Q: What does GW (G₀W₀@r2SCAN) give for Al₄CO₄ in Cmc2₁?
A: The computed electronic band gap is 6.2 eV.

Q: What does DFT-r2SCAN give for Ac₂N₂Te in C2/c?
A: The computed electronic band gap is 0.9 eV.

Task: estimate the DFT-HSE06 result for Sr₂Pd₄Bi₃Sb in P4̄m2.
Answer: computed electronic band gap 0.0 eV

Task: estimate the r2SCAN+rVV10 result for CuRe₂(NH₃)₄O₈ in P1̄.
Answer: computed electronic band gap 1.8 eV

Q: What does DFT-HSE06 give for RbPbMnBr₅ in C2/c?
A: The computed electronic band gap is 4.0 eV.

Q: What does DFT-HSE06 give for monoclinic UMo₅O₁₆?
A: The computed electronic band gap is 1.7 eV.

Q: What does DFT-r2SCAN give for MoNi4Pt5 in P4/mmm?
A: The computed electronic band gap is 0.0 eV.

Q: What does DFT-HSE06 give for Ba2Be2HfO6 in R-3m?
A: The computed electronic band gap is 6.3 eV.